r2SCAN meta-GGA run on monoclinic Sr3Ag2Ge4 (C2/m) finished: resistivity times mean free path along worst axis = 62.7 ×10⁻¹⁶ Ω m²